DFT results

Within ωB97M-V/C-PCM//B3LYP-D4, the aqueous cleavage of the Si-Si bond of SiH3-SiH3 (a cluster model of silicon) by water (helped by NH3) (explicit solvation by 3 further H2O, 1 mol dm⁻³ etchant, by an associative mechanism) (remark: this method missed its lab check) is found to have a free energy of the product complex with respect to the isolated reactants at 25 °C of -44.8 kJ/mol.

an adlayer of CH3O on Si-terminated TiSi(210) (axes b < c < a) (0.97 nm² cell) was studied in optB88-vdW//rev-vdW-DF2 (remark: not checked against measurements; the surface itself rearranges; at best metastable in rev-vdW-DF2), where its average formation energy per adsorbate at a coverage of 12.3 nm⁻², relative to gas-phase CH$_4$, H$_2$O and H$_2$ equals 0.49 eV.

Within transition-state theory on rev-vdW-DF2//r2SCAN+rVV10, the reaction C6H6N* + H* → aniline at a full inhibitor layer of aniline (bound by aniline + OH* → C6H6N* + H2O; 4.2 per nm²) on Cu$_2$O(100) model of the Cu native oxide, with 5.6 bridging OH sites per nm² (1.43 nm² supercell) (remark: r2SCAN+rVV10 missed its lab check on layers' densities and losses; a higher saddle may lie on the way; the loss may only thin the layer) is found to have a log10 of net reaction events per site per second at 150 °C, disregarding competing reactions of -14.9, a log10 of net reaction events per site per second at 250 °C, disregarding competing reactions of -8.5, a log10 of net reaction events per site per second at 350 °C, disregarding competing reactions of -4.2 and a log10 of net reaction events per site per second at 450 °C, disregarding competing reactions of -1.1.

A zinc-site vacancy in zinc-blende ZnS (space group F$\bar{4}$3m) (most stable configuration of each charge state) was studied in DD-r2SCAN (remark: not checked against measurements), where its ΔV$_{rel}$ (q = -2, E$_F$ = E$_V$) equals -8.1 Å³, its relaxation volume for q = -2, E$_F$ at the CBM equals -27.9 Å³, its strain derivative of the defect formation energy, dE_f/dε, for biaxial tension in the (001) plane, q = -2, E$_F$ at the VBM equals 33 meV/% and its formation energy strain slope, uniaxial tension ∥ [110], q = -2, E$_F$ − E$_{VBM}$ = 0 equals 17 meV/%.

Within RPBE//rev-vdW-DF2, the reaction H2* + Br* → HBr* + H* on Si-terminated tetragonal WSi2(112) (remark: not checked against measurements) is found to have a surface reaction energy ΔE, each adsorbate in its own cell of 0.82 eV.

An N atom (in C2H6N; bonded to 2 C, and to 2 Ru of the surface) of reacted Sn(NMe2)4 (split into C6H18N3Sn (on Ru) and C2H6N (on Ru)) on bare Ru(0001) (coverage 0.99 per nm²) was studied in RPBE ΔSCF on r2SCAN+rVV10 geometries (remark: its lab check passed, but had no case like this; other products may be lower), where its N 1s core-level binding energy relative to E$_F$ (calibrated against one experimental peak) equals 398.48 eV.

The reaction O-H* + WCl5 → O-WCl4* + HCl at a full inhibitor layer of bis(dimethylamino)dimethylsilane (bound by SiMe2(NMe2)2 + H* → SiC4H12N* + C2H7N; 1.8 per nm²), less one molecule per cell, on amorphous Al2O3 with 7.2 OH per nm² (1.11 nm² cell, gas at 10 Pa) was studied in transition-state theory on HSE06-D3(BJ)//r2SCAN+rVV10 (remark: not checked against measurements; one patch of a glass that a learned potential made; the slab has a lower form; with estimated vibrations), where its E$_a$(from adsorbed state, 400 °C) in the Arrhenius rate law equals 0.62 eV, its log10(k/s⁻¹) from the adsorbed state at 400 °C equals 9.2, its decadic logarithm of the reverse reaction rate constant, k in s⁻¹, at 400 °C equals 6.8 and its log10 of the probability of reaction per gas-surface collision at 400 °C equals 0.0.

Within r2SCAN+rVV10+SOC, Se_S point defect in suspended monolayer 1T-SnS$_2$ (remark: such values missed their lab check) is found to have a transition level ε(2+/0) measured from the VBM of -0.28 eV, a transition level ε(2+/0) measured down from the CBM of 2.23 eV and a (+2/0) charge transition level relative to the vacuum level of -7.39 eV.

Within r2SCAN+rVV10, the reaction AsH3(g) → AsH2* + H* (dissociative adsorption) at two neighbouring rebonded atoms at a step's foot (bare Ge and bare Ge) on otherwise H-terminated Si(001)-(2×1) with rebonded SB steps (4.73 nm² surface cell) (remark: this method missed its lab check on barriers) is found to have an activation energy from the adsorbed state of 0.10 eV, an E$_{TS}$ relative to separated reactants of -0.62 eV and a reverse barrier height E$_b$,rev of 1.56 eV.

Within BEEF-vdW on rescaled rev-vdW-DF2 geometries, one Si atom occupying the Co lattice site 3.8 Å below the Co/Si-terminated (110) face of CoSi$_2$ (remark: the same calculation in rev-vdW-DF2 missed its lab check on pure metals) is found to have a ΔE for host + Si(s) → host with Si replacing one Co + Co(s, ferromagnetic) of 1.87 eV.

a silicon vacancy near the interface between SiO$_2$ and Si(001) in model 3 (site with 4 bonded Si neighbours, 8.8 Å into Si from interface 2) was studied in HSE06 hybrid DFT (remark: one site in one model; this method missed its lab check), where its one third of the trace of the 29Si hyperfine tensor A, atom with the most spin, charge state +1 equals -258.7 MHz.

Within HSE06 on r2SCAN geometries, an In atom (neighbours O at 2.13, 2.22, 2.22 and 2.25 Å; H at 1.95 Å; nearest metal Zn at 3.15 Å; 1.95 Å from the defect) at an O vacancy holding one H (charge 0; as H on metal; the missing O was bonded to 2 In and 2 Zn; nearest metals In at 1.9 Å, In at 2.2 Å, Zn at 2.3 Å, Zn at 2.5 Å and In at 3.5 Å) in amorphous phase of In-Ga-Zn-O with 1:1:4 cation stoichiometry (remark: a learned potential made the glass; it may ionize in a larger cell; this form is never the stable one in HSE06) is found to have a s contribution to the local spin moment in the PAW sphere of 0.040 electrons, a l = 1 projected spin population in the atom's PAW augmentation sphere of 0.045 electrons and a spin-up minus spin-down d occupation in the atom's PAW sphere of 0.009 electrons.

gaseous InHF⁻ (singlet, anion of: fluorohydridoindium) was studied in ωB97X-D3(BJ), where its mode 1 harmonic frequency (3 modes sorted low to high) equals 409 cm⁻¹, its mode 2 harmonic frequency (3 modes sorted low to high) equals 512 cm⁻¹ and its mode 3 harmonic frequency (3 modes sorted low to high) equals 1219 cm⁻¹.

An O atom (bonded to 2 In and 2 Zn; 3.70 Å from the defect) at interstitial H (charge +1; as a hydroxyl; nearest metals Zn at 2.3 Å, Zn at 2.3 Å, Zn at 2.7 Å, Zn at 2.7 Å and Ga at 2.8 Å) in amorphous phase of In-Ga-Zn-O with 2:1:3 cation stoichiometry was studied in r2SCAN meta-GGA (remark: not checked against measurements; a learned potential made the glass; without the cell's charged background, about 0.2 eV higher per unit of positive charge; with the core hole its sign may differ), where its O 1s binding energy shift in the initial-state approximation, relative to the O mean in the pristine film equals 0.43 eV and its initial-state O 1s core-level shift (CLS) from the same atom's binding energy in the pristine structure equals 0.66 eV.

an added fluorine atom in amorphous WN (in one cell, at the highest saddle of the easiest endless path, with nearby atoms W 2.05, N 2.26, N 2.30, W 2.40, W 2.45 Å away, without zero-point energy) was studied in PBEsol on rescaled r2SCAN geometries (remark: not checked against measurements; for H in metallic glasses such barriers are mostly above the measured ones; a learned potential made the glass), where its permeation activation energy (per atom, referenced to gas-phase F$_2$) equals 0.43 eV and its E$_a$ for diffusion equals 2.87 eV.

Zirconium-site lead in ZrHfO$_4$ (space group Cmmm) was studied in r2SCAN meta-GGA, where its Q$_{Bader}$(Pb), q = 0 equals 2.24 e and its Q$_{Bader}$(Pb), q = -2 equals 1.43 e.

vacancy-compensated antipolar Pbca-Hf$_{0.5}$Zr$_{0.5}$O$_2$ (6.25 cation% Gd, 3.12 cation% Ti, 1.56% of O sites vacant) (fully relaxed, single Zr$_{15}$Hf$_{14}$Gd$_2$TiO$_{63}$ SQS) was studied in HSE06 on r2SCAN+rVV10 geometries (remark: not checked against measurements; 4f levels left out), where its computed E$_g$ (counting any defect levels) equals 4.9 eV.

C-doped rutile TiO$_2$ (1 C replacing Ti in 8 formula units) (stress-free, space group Cm, the ideal rutile cell's axes a ≤ b, single domain at 0 K and fixed strain) was studied in GGA-PBEsol (remark: the same calculation in r2SCAN+rVV10 missed its lab check; the cell is polar, so this may be a frozen ferroelectric's response; undoped rutile TiO2 comes out much too soft), where its mean zero-frequency dielectric permittivity ε(0) equals 70.7, its static dielectric constant along a equals 52.0, its static permittivity ε$_b$ equals 57.6 and its static ε$_r$ along c equals 102.

Within scalar-relativistic r2SCAN, an isolated pair of neutral Ag and Tl atoms (lowest electronic state found) is found to have a relative energy E$_{rel}$ of the second-lowest vs. the lowest electronic configuration found at 0.6 Å of 0.61 eV, a relative energy E$_{rel}$ of the second-lowest vs. the lowest electronic configuration found at 0.7 Å of 0.93 eV, a relative energy E$_{rel}$ of the second-lowest vs. the lowest electronic configuration found at 1 Å of 0.62 eV, a relative energy E$_{rel}$ of the second-lowest vs. the lowest electronic configuration found at 1.1 Å of 0.33 eV, a relative energy E$_{rel}$ of the second-lowest vs. the lowest electronic configuration found at 1.3 Å of 0.83 eV and a relative energy E$_{rel}$ of the second-lowest vs. the lowest electronic configuration found at 1.4 Å of 0.13 eV.

Within HSE06 hybrid DFT, interstitial H near the interface of amorphous HfO2 on amorphous InGaZnO4 (1.7 Å into the amorphous HfO2 from interface 1, bonded to 1 O at charge +1, bonded to 1 O at charge -1, Fermi level at the VBM of amorphous InGaZnO4, against H2 molecules) (remark: one site in one model; not checked against measurements) is found to have a formation energy, charge state +1 of -4.05 eV.

wurtzite AlN doped with Ge (18.8% of cation sites), charge-compensated by cation vacancies (6.25% of cation sites) (fully relaxed, single Al$_{36}$Ge$_9$N$_{48}$ SQS) was studied in GGA-PBEsol (remark: not checked against measurements), where its unit-cell edge length a equals 3.124 Å and its cell length c equals 5.012 Å.

the elementary step Mo(NH)Br$_2$* → MoNBr$_2$* + H* on β-Mo$_2$N(001) (Mo/N termination) was studied in r2SCAN+rVV10//rev-vdW-DF2 (remark: this method puts whole depositions too far uphill), where its surface reaction energy ΔE, each adsorbate in its own cell equals -0.03 eV.

The reaction HfCp(NMe2)3 → C11H22HfN3* + H* (by C-H scission; HfCp(NMe2)3 = (cyclopentadienyl)tris(dimethylamido)hafnium) at a full inhibitor layer of benzenethiol (bound by PhSH → C6H5* + S* + ½ H2; 2.0 per nm²), less one molecule per cell, on clean tungsten (110) surface (1.48 nm² slab cell, gas phase at 10 Pa) was studied in transition-state theory on r2SCAN+rVV10 (remark: not checked against measurements; assumes that the H is carried off; with estimated vibrations), where its log10 of net reaction events per site per second at 150 °C, disregarding competing reactions equals 3.8, its log10 of net reaction events per site per second at 250 °C, disregarding competing reactions equals 3.6 and its log10 of net reaction events per site per second at 350 °C, disregarding competing reactions equals 2.1.

Within RPBE + a wind-force scattering model, a single Si self-diffusion hop by the vacancy mechanism in LaSi$_2$ (space group I4$_1$/amd) (migration path of 2.34 Å, initial-to-final site vector (0, 0, -0.17) in crystal coordinates) (remark: the same calculation in r2SCAN missed its lab check; may not be converged; its sign is often wrong in transition metals) is found to have an electron-wind parameter K = ρZ_wind for I ∥ jump vector, counted negative when the wind drives the atom along the electron flow of -305 micro-ohm cm.

gaseous Hf(NCO)2⁻ (doublet, anion of: bis(isocyanato)hafnium) was studied in ωB97X-D3(BJ), where its energy of zero-point vibrations equals 0.682 eV, its ω$_{min}$ (harmonic) equals 8 cm⁻¹ and its highest harmonic frequency equals 2314 cm⁻¹.

Within PBE0-D3(BJ)//ωB97X-D3(BJ), the gas-phase dissociative ionization e⁻ + MgCl(NMe2) → MgCl⁺ + NMe2 + 2 e⁻ (remark: not checked against measurements) is found to have a minimum energy thermochemically required for the reaction at 0 K of 10.45 eV.

nitrogen substituting for oxygen in amorphous indium gallium zinc oxide (In:Ga:Zn = 1:3:2) (at an O site with original bond lengths of 1.82 and 1.88 Å (Ga–O) and 1.94 Å (Zn–O)) was studied in HSE06 hybrid DFT (remark: a learned potential made the glass; not checked against measurements, and a related check on crystals missed; a single hole may be bound too weakly; one site in one model), where its transition level ε(1+/0) measured down from the CBM equals 1.29 eV, its transition level ε(0/1-) measured down from the CBM equals 1.05 eV, its transition level ε(1+/0) measured from the VBM equals 1.48 eV and its transition level ε(0/1-) measured from the VBM equals 1.72 eV.

An O atom (bonded to 1 Si at 1.66 Å and 1 P at 1.66 Å with an angle of 152°; bonded to the added P; 0.1 Å into the Si0.75Ge0.25 from the Si0.75Ge0.25/SiO2 interface at the channel's upper face) at a Si dangling bond (backed by one Ge, one O and one Si) with P in place of the Si (charge 0; 0.5 Å into the Si0.75Ge0.25 from the Si0.75Ge0.25/SiO2 interface at the channel's upper face) in a stack of HfO$_2$/SiO$_2$ on s-Si$_{0.75}$Ge$_{0.25}$(001) (pseudomorphic to Si) was studied in PBEsol ΔSCF on HSE06 geometries (remark: atoms' shifts narrowly missed their lab check; one small model of the interface; the alloy is an ordered stand-in; includes this model's interface dipole), where its E$_B$(O 1s) − mean E$_B$(O 1s, interior of defect-free a-SiO$_2$ on the upper channel face) equals -0.88 eV, its initial-state part of the O 1s shift (relative to the mean line inside the amorphous SiO2 on the channel's upper face without the defect) equals 0.39 eV and its final-state (screening) part of the O 1s shift (relative to the mean line inside the amorphous SiO2 on the channel's upper face without the defect) equals -1.27 eV.

Silicon-site arsenic in 4H-SiC (polytype 4H, cubic (k) Si site, charge state +1, N$_{def}$ = 1E20 cm^-3, direction-averaged, carrier scattering of phonons omitted) was studied in PBEsol (partly with r2SCAN force constants) + T-matrix and Boltzmann transport (remark: the same calculation in r2SCAN missed its lab check on dopants that give free carriers), where its LTC at 300 K with the defect modelled solely by its mass difference ΔM equals 217 W m⁻¹ K⁻¹.

the gas-phase reaction Ge(NEt2)4 + H2S → Ge(NEt2)3(SH) + HNEt2 was studied in transition-state theory on r2SCAN-D4//PBE0-D3(BJ) (remark: not checked against measurements; a lower saddle may have been missed; the barrier from the reactants' complex may be much higher), where its log10 of the pseudo-first-order rate coefficient (s⁻¹) at 200 °C under 100 Pa of the co-reactant equals -8.8, its log10 of the pseudo-first-order rate coefficient (s⁻¹) at 300 °C under 100 Pa of the co-reactant equals -7.1 and its log10 of the pseudo-first-order rate coefficient (s⁻¹) at 400 °C under 100 Pa of the co-reactant equals -5.8.

Within r2SCAN+rVV10, polar orthorhombic HfO$_2$ (space group 29) with a cation-site Ti fraction of 12.5% ((111) film, 0% biaxial strain, Hf$_{28}$Ti$_4$O$_{64}$ SQS cell, single domain, axis 1 = long axis, axis 3 ∥ P (fluorite reference)) (remark: not checked against measurements) is found to have an e$_{33}$ of -1.88 C/m2, an e$_{31}$ of -3.01 C/m2, an e$_{32}$ of -2.12 C/m2, an e$_{15}$ of -0.52 C/m2 and an e$_{24}$ of 0.68 C/m2.

A Cl atom (bonded to Ta, and to Ni of the surface; Cl-Ta 2.44 Å, Cl-surface Ni 2.31 Å) of intact adsorbed TaCl5 on pristine (010) facet of Pnma NiSi (smallest lattice constant b) (adsorbate coverage of 0.89 per nm²) was studied in r2SCAN on r2SCAN+rVV10 geometries (remark: the thin slab distorts; the surface is metastable, as it has a lower form; at best metastable, as a reacted form is lower), where its net Bader charge of the chlorine atom in the ground state equals -0.57 e, its net Bader charge of the core-ionized chlorine atom, core-hole charge included equals -0.02 e and its number of electrons gained by the adsorbate on core-hole formation from Bader analysis, which overestimates the charge transfer equals 0.69.